{"formula": "Fm-3m Li2O(111)/Pnma SnSe(100) interface", "xc": "r²SCAN+rVV10", "work of separation per unit area [J/m2]": 0.355, "minimum distance across the interface d_min [Å]": 2.89, "dipole potential step across the interface [eV]": -0.516}
{"formula": "2D heterostructure HfS2/PtS2", "xc": "r²SCAN+rVV10 with HSE06 band edges", "Ec(HfS2) - Ec(PtS2) [eV]": -0.580}
{"formula": "Fm-3m SrF2(110)/Fd-3m Ca2Nb2O7(110) interface", "xc": "r²SCAN+rVV10", "work of separation per unit area [J/m2]": 0.626, "minimum distance across the interface d_min [Å]": 2.10, "dipole potential step across the interface [eV]": -1.29}
{"formula": "F-43m AlAs(110)/Pnma CuSbS2(001) interface", "xc": "r²SCAN+rVV10", "work of separation per unit area [J/m2]": 0.613, "minimum distance across the interface d_min [Å]": 2.25, "dipole potential step across the interface [eV]": 0.312}
{"formula": "Amm2 BaTiO3(100)/Fm-3m RbI(100) junction", "xc": "r²SCAN+rVV10 with HSE06 band edges", "Ev(BaTiO3) - Ev(RbI) [eV]": -1.34, "Ec(BaTiO3) - Ec(RbI) [eV]": -2.43}
{"formula": "Fm-3m CaF2(110) on R-3m RbDyO2(10-14), fit 4", "xc": "r²SCAN+rVV10", "work of separation per unit area [J/m2]": 1.01, "minimum distance across the interface d_min [Å]": 2.32, "dipole potential step across the interface [eV]": 0.608}
{"formula": "Ga4Hf8N", "sg": "P4/mmm", "xc": "r2SCAN", "net magnetization [μB/atom]": 0.0}
{"formula": "Fm-3m CaF2(111)/P63/mmc InSe(0001) junction", "xc": "r²SCAN+rVV10 with HSE06 band edges", "Ev(CaF2) - Ev(InSe) [eV]": -3.55, "Ec(CaF2) - Ec(InSe) [eV]": 4.82}
{"formula": "Fm-3m SrF2(110)/I4/mmm Ba2SnO4(001) junction, lattice match 2", "xc": "r²SCAN+rVV10 with HSE06 band edges", "Ev(SrF2) - Ev(Ba2SnO4) [eV]": -3.27, "Ec(SrF2) - Ec(Ba2SnO4) [eV]": 1.37}
{"formula": "F-43m CdS(110)/I4mm BaSrTi2O6(100) [perovskite (110)] interface", "xc": "r²SCAN+rVV10", "work of separation per unit area [J/m2]": 1.11, "minimum distance across the interface d_min [Å]": 2.38, "dipole potential step across the interface [eV]": 0.609}
{"formula": "Fm-3m NaI(100) on P-3m1 CaMg2Sb2(10-11)", "xc": "r²SCAN+rVV10", "work of separation per unit area [J/m2]": 0.370, "minimum distance across the interface d_min [Å]": 2.90, "dipole potential step across the interface [eV]": -0.482}
{"formula": "F-43m SiGe(110) with a P63/mmc Ti2AlN(0001) overlayer", "xc": "r²SCAN+rVV10 with HSE06 band edges", "remark": "this method failed a lab check: a barrier's change between two metals on one substrate", "Schottky barrier to the conduction band [eV]": 0.647, "Schottky barrier to the valence band [eV]": 0.361}
{"formula": "Fm-3m Al(100) on Fm-3m RbCl(100)", "xc": "r²SCAN+rVV10", "remark": "this method failed a lab check: work of separation", "work of separation per unit area [J/m2]": 0.224}
{"formula": "Pm-3m KMgF3(110)/P3121 BaZnO2(01-12) junction", "xc": "r²SCAN+rVV10 with HSE06 band edges", "Ev(KMgF3) - Ev(BaZnO2) [eV]": -3.89, "Ec(KMgF3) - Ec(BaZnO2) [eV]": 1.92}
{"formula": "Cmcm TiSi2(010)/R-3c ScBO3(10-14) interface", "xc": "r²SCAN+rVV10", "remark": "this method failed a lab check: work of separation", "work of separation per unit area [J/m2]": 1.15}
{"formula": "Rh(001) on α-cristobalite-type SiO2(001)", "xc": "r²SCAN+rVV10 with HSE06 band edges", "Schottky barrier to the conduction band [eV]": 3.81}